PBEsol ΔSCF on r2SCAN+rVV10 geometries run on HfO2(001) (monoclinic, clean surface), surface Hf atom (bonded to 6 O, and to F of the adsorbate; 1.0 Å below the adsorbate-free surface's top heavy atom; one of 2 alike) beside intact adsorbed MoF6, adsorbed at an areal density of 0.95/nm² (remark: its lab check passed, but had no case like this; the surface is metastable, as it has a lower form; partly dissociated, with a bond stretched by over 18%; its calibration, in a metal, may not carry over; at best metastable, as a reacted form is lower; a bond of the surface opens; less sure for a transition metal in a compound) finished: EB(Hf 4f7/2) (adsorbate-free surface E_vac = 0, calibrated to one experimental line) = 21.76 eV